Computed values

formula; space group; case; method; remark; result
MgHg2Te3; Imm2; -; HSEsol; -; "calculated maximum gap around the Fermi energy 0.905 eV; calculated E_LUMO − E_HOMO 0.905 eV"
YLuZr2Co2Ni2Al2; Pmm2; -; MACE-MPA-0 (machine-learned potential); -; "transverse sound velocity vt of the polycrystalline aggregate 2.240 km s⁻¹; Debye temperature ΘD from the average sound velocity 290.7 K"
(001)-oriented Ge2Si5 surface; C2/m; 17.6-Å-thick slab passivated with hydrogen; r²SCAN; -; γ (relative to bulk and molecular H2) 0.171 J/m2
MoCo2Ni; I-4m2; -; MGGAC; -; "D(E) averaged from about 0.4 eV below to about 0.4 eV above EF 0.668 states/eV per atom; degree of spin polarisation around EF 13.11 %; maximum local spin moment 1.589 Bohr magnetons"
SrIrCuZn; R3m; -; GGA-PBEsol; without LO-TO splitting; highest phonon wavenumber at q = 0 (without LO–TO splitting) 245 cm^-1
ordered YSc1.5In0.5N3; C2; neutral scandium vacancy (site 3 of 3), 36-atom cell, chemical potentials of the pure elements; PET-OMat-S (machine-learned potential); -; defect formation enthalpy ΔHf 8.43 eV
Ti5Al2C3 MAX phase; -; palladium incorporated on the aluminum sublattice, 1-in-8 replacement; GGA-PBEsol; -; ΔE_sub 0.44 eV
ZrSnO4; I41/a; -; HSE06; -; calculated energy gap 5.08 eV
In4Al3P5Sb2; Cm; neutral indium vacancy (site 3 of 4), 42-atom cell, chemical potentials of the pure elements; r²SCAN; -; defect formation enthalpy ΔHf 2.59 eV
(11-20)-oriented PtSbSe surface; P3m1; thickness t = 7.8 Å; GGA-PBEsol; -; vacuum work function 4.75 eV
(001)-oriented Ra2PdO3 surface; Immm; thickness t = 13.5 Å; r²SCAN; -; surface formation energy 0.43 J/m2
Al2CO; I-42d; -; HSE06; -; V/N 11.1 Å³/atom